Simulation summary

Formula, Space group, Method, Result
rubidium sodium indium oxide Rb2Na3InO4, Pnnm, r²SCAN, mean Bader basin volume (Rb) 26.0 Å³; mean Bader basin volume (Na) 8.8 Å³; mean Bader basin volume (In) 16.0 Å³; mean Bader basin volume (O) 20.0 Å³
Pu3Br3Cl4, I-43d, r2SCAN+U, mean Bader basin volume (Pu) 22.7 Å³; mean Bader basin volume (Br) 33.5 Å³; mean Bader basin volume (Cl) 28.4 Å³